Q: What does HSE06 give for interstitial-type H defect near the interface of an orthorhombic HfO2(100) layer on non-crystalline SiO2 (amorphous SiO2 layer, 1.8 Å away from interface 1, bonded to 1 oxygen when the charge is +1 and to 1 silicon when it is -1) (remark: one site in one model; a metastable level; the H stays a proton, with its electrons on the stack's own atoms; this method missed its lab check)?
A: The transition level above valence band of amorphous SiO2 (0/-1) is 2.82 eV and the transition level below conduction band of amorphous SiO2 (0/-1) is 4.65 eV.

Task: estimate the HSE06 result for vacant O site near the junction of SiO2 with the (001) surface of Ge (0.7 Å from interface 2 in a-SiO2, coordinated by 1 Ge and 1 Si) (remark: one site in one model; one charge is only metastable; this method missed its lab check).
Answer: transition level above valence band of amorphous SiO2 (+2/0) 2.76 eV, transition level below conduction band of amorphous SiO2 (+2/0) 4.71 eV, transition level above valence band of Ge (+1/0) -1.66 eV, transition level below conduction band of Ge (+1/0) 2.32 eV, transition level above valence band of amorphous SiO2 (+1/0) 2.09 eV and transition level below conduction band of amorphous SiO2 (+1/0) 5.38 eV

Q: What does HSE06 give for a Ga vacancy near the interface between SiO2 and GaN(1-100) (3.4 Å deep in GaN, measured from interface 2, 4-fold coordinated by N) (remark: one site in one model; the defect moves or rebonds away from this site; this method missed its lab check)?
A: The transition level above valence band of amorphous SiO2 (+2/0) is 2.20 eV and the transition level below conduction band of amorphous SiO2 (+2/0) is 5.28 eV.

Task: estimate the HSE06 result for a Ga vacancy near the SiO2/Al0.25Ga0.75N interface, polar faces (3.2 Å deep in Al0.25Ga0.75N, measured from interface 1 (metal-polar (0001) face of Al0.25Ga0.75N against SiO2), 4 N neighbours) (remark: one site in one model; this method missed its lab check).
Answer: transition level above valence band of amorphous SiO2 (-1/-2) 2.96 eV and transition level below conduction band of amorphous SiO2 (-1/-2) 4.51 eV

Q: What does HSE06 give for interstitial O near the interface of SiO2 on 4H-SiC(11-20) (7.4 Å into the 4H-SiC from interface 2, bonded to 1 C + 2 Si at charge +2, bonded to 4 Si at charge -2) (remark: one site in one model; one charge is only metastable; this method missed its lab check)?
A: The transition level above valence band of amorphous SiO2 (0/-1) is 5.65 eV and the transition level below conduction band of amorphous SiO2 (0/-1) is 1.82 eV.